Simulation summary

Boltzmann equation in PET-MAD, on a structure that the potential relaxed and DFT didn't predicts that cubic Mg7Ge2Bi2 in Fd-3m (temperature: 300) has a share of the lattice thermal conductivity that is tunnelling between modes at 300 K by the Boltzmann equation in a learned potential of 25.33 %, a share of the heat-carrying phonons' scattering that is by four-phonon collisions at 300 K by the Boltzmann equation in a learned potential of 6.9 %, a free path beyond which half of the heat is carried at 300 K by the Boltzmann equation in a learned potential of 8.5 nm, a lattice thermal conductivity along a at 300 K by the Boltzmann equation in a learned potential of 1.10 W/(m K), a lattice thermal conductivity along b at 300 K by the Boltzmann equation in a learned potential of 1.10 W/(m K) and a lattice thermal conductivity along c at 300 K by the Boltzmann equation in a learned potential of 1.10 W/(m K).
Boltzmann equation in PET-MAD, on a structure that the potential relaxed and DFT didn't gives CsAgSiP2 in Cmme (temperature: 300) a share of the lattice thermal conductivity that is tunnelling between modes at 300 K by the Boltzmann equation in a learned potential of 4.00 %, a share of the heat-carrying phonons' scattering that is by four-phonon collisions at 300 K by the Boltzmann equation in a learned potential of 19.0 %, a free path beyond which half of the heat is carried at 300 K by the Boltzmann equation in a learned potential of 9.1 nm, a lattice thermal conductivity along a at 300 K by the Boltzmann equation in a learned potential of 4.12 W/(m K), a lattice thermal conductivity along b at 300 K by the Boltzmann equation in a learned potential of 0.70 W/(m K) and a lattice thermal conductivity along c at 300 K by the Boltzmann equation in a learned potential of 1.60 W/(m K).
Boltzmann equation in PET-OMat, on a structure that the potential relaxed and DFT didn't predicts that Mg4VO5 in I4/mmm (temperature: 300) has a share of the lattice thermal conductivity that is tunnelling between modes at 300 K by the Boltzmann equation in a learned potential of 2.79 %, a share of the heat-carrying phonons' scattering that is by four-phonon collisions at 300 K by the Boltzmann equation in a learned potential of 10.4 %, a free path beyond which half of the heat is carried at 300 K by the Boltzmann equation in a learned potential of 28.3 nm, a lattice thermal conductivity along a at 300 K by the Boltzmann equation in a learned potential of 24.41 W/(m K), a lattice thermal conductivity along b at 300 K by the Boltzmann equation in a learned potential of 24.41 W/(m K) and a lattice thermal conductivity along c at 300 K by the Boltzmann equation in a learned potential of 16.63 W/(m K).
Boltzmann equation in PET-MAD, on a structure that the potential relaxed and DFT didn't predicts that rhombohedral LiAlW4Si7N16 in R3m (temperature: 300) has a share of the lattice thermal conductivity that is tunnelling between modes at 300 K by the Boltzmann equation in a learned potential of 1.29 %, a share of the heat-carrying phonons' scattering that is by four-phonon collisions at 300 K by the Boltzmann equation in a learned potential of 1.7 %, a free path beyond which half of the heat is carried at 300 K by the Boltzmann equation in a learned potential of 243.4 nm, a lattice thermal conductivity along a at 300 K by the Boltzmann equation in a learned potential of 128.80 W/(m K), a lattice thermal conductivity along b at 300 K by the Boltzmann equation in a learned potential of 128.80 W/(m K) and a lattice thermal conductivity along c at 300 K by the Boltzmann equation in a learned potential of 3.42 W/(m K).
Boltzmann equation in PET-MAD, on a structure that the potential relaxed and DFT didn't gives orthorhombic LiIn3AlP3TeS in Imm2 (temperature: 300) a share of the lattice thermal conductivity that is tunnelling between modes at 300 K by the Boltzmann equation in a learned potential of 0.63 %, a share of the heat-carrying phonons' scattering that is by four-phonon collisions at 300 K by the Boltzmann equation in a learned potential of 14.9 %, a free path beyond which half of the heat is carried at 300 K by the Boltzmann equation in a learned potential of 91.6 nm, a lattice thermal conductivity along a at 300 K by the Boltzmann equation in a learned potential of 19.17 W/(m K), a lattice thermal conductivity along b at 300 K by the Boltzmann equation in a learned potential of 16.04 W/(m K) and a lattice thermal conductivity along c at 300 K by the Boltzmann equation in a learned potential of 3.71 W/(m K).
Boltzmann equation in PET-OMat, on a structure that the potential relaxed and DFT didn't predicts that Cs4AgDyTe4 in Pban (temperature: 300) has a share of the lattice thermal conductivity that is tunnelling between modes at 300 K by the Boltzmann equation in a learned potential of 25.00 %, a share of the heat-carrying phonons' scattering that is by four-phonon collisions at 300 K by the Boltzmann equation in a learned potential of 15.0 %, a free path beyond which half of the heat is carried at 300 K by the Boltzmann equation in a learned potential of 11.6 nm, a lattice thermal conductivity along a at 300 K by the Boltzmann equation in a learned potential of 0.30 W/(m K), a lattice thermal conductivity along b at 300 K by the Boltzmann equation in a learned potential of 0.22 W/(m K) and a lattice thermal conductivity along c at 300 K by the Boltzmann equation in a learned potential of 0.50 W/(m K).
In experiments on CuAlTe2 (I-42d), the thermal conductivity is 0.032 W/(cm K) (chalcopyrite) and the thermal conductivity is 0.0325 W/(cm K) (chalcopyrite). Boltzmann equation in PET-MAD, on a structure that the potential relaxed and DFT didn't gives CuAlTe2 in I-42d (temperature: 300) a share of the lattice thermal conductivity that is tunnelling between modes at 300 K by the Boltzmann equation in a learned potential of 1.11 %, a share of the heat-carrying phonons' scattering that is by four-phonon collisions at 300 K by the Boltzmann equation in a learned potential of 16.7 %, a free path beyond which half of the heat is carried at 300 K by the Boltzmann equation in a learned potential of 199.4 nm, a lattice thermal conductivity along a at 300 K by the Boltzmann equation in a learned potential of 10.74 W/(m K), a lattice thermal conductivity along b at 300 K by the Boltzmann equation in a learned potential of 10.74 W/(m K) and a lattice thermal conductivity along c at 300 K by the Boltzmann equation in a learned potential of 10.27 W/(m K).
Boltzmann equation in PET-MAD, on a structure that the potential relaxed and DFT didn't predicts that tetragonal Ga2SbP in I-42d (temperature: 300) has a share of the lattice thermal conductivity that is tunnelling between modes at 300 K by the Boltzmann equation in a learned potential of 0.53 %, a share of the heat-carrying phonons' scattering that is by four-phonon collisions at 300 K by the Boltzmann equation in a learned potential of 12.3 %, a free path beyond which half of the heat is carried at 300 K by the Boltzmann equation in a learned potential of 292.1 nm, a lattice thermal conductivity along a at 300 K by the Boltzmann equation in a learned potential of 27.44 W/(m K), a lattice thermal conductivity along b at 300 K by the Boltzmann equation in a learned potential of 27.44 W/(m K) and a lattice thermal conductivity along c at 300 K by the Boltzmann equation in a learned potential of 23.63 W/(m K).
Boltzmann equation in PET-MAD, on a structure that the potential relaxed and DFT didn't predicts that tetragonal PbPoO3 in P41 (temperature: 300) has a share of the lattice thermal conductivity that is tunnelling between modes at 300 K by the Boltzmann equation in a learned potential of 37.78 %, a share of the heat-carrying phonons' scattering that is by four-phonon collisions at 300 K by the Boltzmann equation in a learned potential of 13.1 %, a free path beyond which half of the heat is carried at 300 K by the Boltzmann equation in a learned potential of 9.5 nm, a lattice thermal conductivity along a at 300 K by the Boltzmann equation in a learned potential of 0.88 W/(m K), a lattice thermal conductivity along b at 300 K by the Boltzmann equation in a learned potential of 0.88 W/(m K) and a lattice thermal conductivity along c at 300 K by the Boltzmann equation in a learned potential of 0.99 W/(m K).
Boltzmann equation in PET-MAD, on a structure that the potential relaxed and DFT didn't gives trigonal YSi8O in P-3m1 (temperature: 300) a share of the lattice thermal conductivity that is tunnelling between modes at 300 K by the Boltzmann equation in a learned potential of 0.82 %, a share of the heat-carrying phonons' scattering that is by four-phonon collisions at 300 K by the Boltzmann equation in a learned potential of 6.1 %, a free path beyond which half of the heat is carried at 300 K by the Boltzmann equation in a learned potential of 63.5 nm, a lattice thermal conductivity along a at 300 K by the Boltzmann equation in a learned potential of 36.78 W/(m K), a lattice thermal conductivity along b at 300 K by the Boltzmann equation in a learned potential of 36.78 W/(m K) and a lattice thermal conductivity along c at 300 K by the Boltzmann equation in a learned potential of 12.83 W/(m K).
Boltzmann equation in PET-MAD, on a structure that the potential relaxed and DFT didn't gives rhombohedral ScAlB2O6 in R-3 (temperature: 300) a share of the lattice thermal conductivity that is tunnelling between modes at 300 K by the Boltzmann equation in a learned potential of 2.14 %, a share of the heat-carrying phonons' scattering that is by four-phonon collisions at 300 K by the Boltzmann equation in a learned potential of 3.1 %, a free path beyond which half of the heat is carried at 300 K by the Boltzmann equation in a learned potential of 36.0 nm, a lattice thermal conductivity along a at 300 K by the Boltzmann equation in a learned potential of 19.82 W/(m K), a lattice thermal conductivity along b at 300 K by the Boltzmann equation in a learned potential of 19.82 W/(m K) and a lattice thermal conductivity along c at 300 K by the Boltzmann equation in a learned potential of 18.82 W/(m K).
Boltzmann equation in PET-MAD, on a structure that the potential relaxed and DFT didn't gives tetragonal ZrGeO4 in I41/a (temperature: 300) a share of the lattice thermal conductivity that is tunnelling between modes at 300 K by the Boltzmann equation in a learned potential of 3.00 %, a share of the heat-carrying phonons' scattering that is by four-phonon collisions at 300 K by the Boltzmann equation in a learned potential of 2.0 %, a free path beyond which half of the heat is carried at 300 K by the Boltzmann equation in a learned potential of 30.0 nm, a lattice thermal conductivity along a at 300 K by the Boltzmann equation in a learned potential of 14.97 W/(m K), a lattice thermal conductivity along b at 300 K by the Boltzmann equation in a learned potential of 14.97 W/(m K) and a lattice thermal conductivity along c at 300 K by the Boltzmann equation in a learned potential of 8.71 W/(m K).
Boltzmann equation in PET-MAD, on a structure that the potential relaxed and DFT didn't gives orthorhombic LiSrN in Pnma (temperature: 300) a share of the lattice thermal conductivity that is tunnelling between modes at 300 K by the Boltzmann equation in a learned potential of 10.00 %, a share of the heat-carrying phonons' scattering that is by four-phonon collisions at 300 K by the Boltzmann equation in a learned potential of 4.0 %, a free path beyond which half of the heat is carried at 300 K by the Boltzmann equation in a learned potential of 40.3 nm, a lattice thermal conductivity along a at 300 K by the Boltzmann equation in a learned potential of 3.83 W/(m K), a lattice thermal conductivity along b at 300 K by the Boltzmann equation in a learned potential of 4.66 W/(m K) and a lattice thermal conductivity along c at 300 K by the Boltzmann equation in a learned potential of 4.81 W/(m K).
Boltzmann equation in PET-MAD, on a structure that the potential relaxed and DFT didn't gives In14O15 in Cm (temperature: 300) a share of the lattice thermal conductivity that is tunnelling between modes at 300 K by the Boltzmann equation in a learned potential of 23.54 %, a share of the heat-carrying phonons' scattering that is by four-phonon collisions at 300 K by the Boltzmann equation in a learned potential of 16.6 %, a free path beyond which half of the heat is carried at 300 K by the Boltzmann equation in a learned potential of 19.5 nm, a lattice thermal conductivity along a at 300 K by the Boltzmann equation in a learned potential of 3.77 W/(m K), a lattice thermal conductivity along b at 300 K by the Boltzmann equation in a learned potential of 1.37 W/(m K) and a lattice thermal conductivity along c at 300 K by the Boltzmann equation in a learned potential of 4.05 W/(m K).
Boltzmann equation in PET-MAD, on a structure that the potential relaxed and DFT didn't predicts that ZnBeTe2 in P-4m2 (temperature: 300) has a share of the lattice thermal conductivity that is tunnelling between modes at 300 K by the Boltzmann equation in a learned potential of 0.20 %, a share of the heat-carrying phonons' scattering that is by four-phonon collisions at 300 K by the Boltzmann equation in a learned potential of 11.8 %, a free path beyond which half of the heat is carried at 300 K by the Boltzmann equation in a learned potential of 168.3 nm, a lattice thermal conductivity along a at 300 K by the Boltzmann equation in a learned potential of 23.66 W/(m K), a lattice thermal conductivity along b at 300 K by the Boltzmann equation in a learned potential of 23.66 W/(m K) and a lattice thermal conductivity along c at 300 K by the Boltzmann equation in a learned potential of 20.92 W/(m K).
Boltzmann equation in PET-MAD, on a structure that the potential relaxed and DFT didn't predicts that orthorhombic BeZn3Ge2AsP3Se2 in Pmm2 (temperature: 300) has a share of the lattice thermal conductivity that is tunnelling between modes at 300 K by the Boltzmann equation in a learned potential of 0.44 %, a share of the heat-carrying phonons' scattering that is by four-phonon collisions at 300 K by the Boltzmann equation in a learned potential of 7.7 %, a free path beyond which half of the heat is carried at 300 K by the Boltzmann equation in a learned potential of 193.0 nm, a lattice thermal conductivity along a at 300 K by the Boltzmann equation in a learned potential of 26.15 W/(m K), a lattice thermal conductivity along b at 300 K by the Boltzmann equation in a learned potential of 26.39 W/(m K) and a lattice thermal conductivity along c at 300 K by the Boltzmann equation in a learned potential of 14.92 W/(m K).